DFT results

Q: What does HSE06+D3 give for H5NBr2 [Imm2] (under 2 GPa pressure)?
A: The wavenumber of the lowest-lying optical phonon at the Brillouin zone centre (negative if imaginary) is 76.69 cm^-1.

Q: What does BEEF-vdW give for LaCo2B2 [I4/mmm] (under biaxial strain of -3% in the (001) plane)?
A: The wavenumber of the lowest-lying optical phonon at the Brillouin zone centre (negative if imaginary) is 123.9 cm^-1.